Calculations on Ag2Ca3Sn [P4/mmm, no. 123] with LDA yield a density of states within about 0.2 eV of the Fermi level of 0.502 states/eV per atom.
With r²SCAN, we obtain for PbMoF6 [Fm-3m] a density of states within about 0.2 eV of the Fermi level of 1.013 states/eV per atom, a spin polarisation near the Fermi level of 100 %, a largest spin moment on one atom of 1.747 μB and an energy relative to the R-3m structure of 11.39 meV/atom.
Calculations on AgLa3N3 [P4/mmm, no. 123] with r²SCAN yield a density of states within about 0.2 eV of the Fermi level of 0.302 states/eV per atom, a shear modulus (Hill average) of 60.84 GPa, a Young's modulus (Hill average) of 155.4 GPa, an elastic constant C11 of 189.9 GPa, an elastic constant C12 of 82.02 GPa and an elastic constant C13 of 66.60 GPa.
Calculations on NbRu3 [I4/mmm, no. 139] (on the lattice of NbAl3) with GGA-PBEsol yield a density of states within about 0.2 eV of the Fermi level of 1.267 states/eV per atom and a mean Fermi velocity of 3.755 10⁵ m/s.
Calculations on Al3Ru2 [I4/mmm, no. 139] (+1.5% uniaxial strain along [100]) with WC (remark: doubtful: the average over energy may be far from the value at the Fermi level itself, and can even change the other way) yield a density of states within about 0.2 eV of the Fermi level of 0.258 states/eV per atom.
With LDA, we obtain for GeMn2W [P4/mmm, no. 123] a density of states within about 0.2 eV of the Fermi level of 0.453 states/eV per atom, a mean Fermi velocity of 3.509 10⁵ m/s, a shear modulus (Hill average) of 108.0 GPa, a Young's modulus (Hill average) of 287.7 GPa, an elastic constant C11 of 436.0 GPa and an elastic constant C12 of 214.1 GPa.
Calculations on PtCu6Tl [P-6m2] with WC (remark: doubtful) yield a density of states within about 0.2 eV of the Fermi level of 0.317 states/eV per atom.
Calculations on Hf4C2AsS [P-6m2] (-1% uniaxial strain along [0001]) with SCAN+rVV10 yield a density of states within about 0.2 eV of the Fermi level of 0.332 states/eV per atom.